With the mean of r2SCAN and BEEF-vdW, we obtain for atomic oxygen on the Zr monolayer supported on Hf(0001) at a strain of +0.7% an E_ads(O) from 1/2 to 1 ML of -5.12 eV and a layer inversion energy for the two outermost layers under adsorbed oxygen of -0.045 eV per atom.
With BEEF-vdW (Quantum ESPRESSO, free layers: 2, k points: 12, layers: 4), we obtain for atomic oxygen on the Co monolayer supported on Ni(111) at a strain of -2% an E_ads(O) from 1/2 to 1 ML of -0.63 eV.
With BEEF-vdW (Quantum ESPRESSO, free layers: 2, k points: 12, layers: 4), we obtain for oxygen chemisorbed on a one-atom-thick ruthenium overlayer on iridium on the (111) face of rhodium at +2 percent strain an E_ads(O) from 1/2 to 1 ML of -1.75 eV.
With r2SCAN (our DFT code, free layers: 2, k points: 12, layers: 4), we obtain for oxygen on a monolayer of Al on Os(0001) an E_ads(O) from 1/2 to 1 ML of -5.03 eV.
With the mean of r2SCAN and BEEF-vdW, we obtain for a +6%-strained rhenium (0001) surface with adsorbed O atoms an E_ads(O) from 1/2 to 1 ML of -3.24 eV and a layer inversion energy for the two outermost layers under adsorbed oxygen of 0.00 eV per atom.
Calculations on atomic oxygen on the Al monolayer supported on Zn(0001) at a strain of +2% with the mean of r2SCAN and BEEF-vdW (remark: a layer is far from its own lattice) yield an E_ads(O) from 1/2 to 1 ML of -4.50 eV.
Calculations on O adsorbed on a Re/Ir/Re(0001) sandwich structure strained by +3% with the mean of r2SCAN and BEEF-vdW yield an E_ads(O) from 1/2 to 1 ML of -3.22 eV and a layer inversion energy for the two outermost layers under adsorbed oxygen of 0.51 eV per atom.
With r2SCAN (our DFT code, four layers), we obtain for atomic oxygen on the Pd monolayer supported on Rh(111) at a strain of +1% an E_ads(O) from 1/2 to 1 ML of 0.8 eV.
With the mean of r2SCAN and BEEF-vdW, we obtain for atomic oxygen on the Cu monolayer supported on Rh(111) at a strain of +3.5% an E_ads(O) from 1/2 to 1 ML of 0.32 eV and a layer inversion energy for the two outermost layers under adsorbed oxygen of 0.078 eV per atom.
Calculations on oxygen on the (0001) face of osmium with RPA (GPAW, free layers: 2, k points: 12, layers: 4) yield an E_ads(O) from 1/2 to 1 ML of -1.64 eV.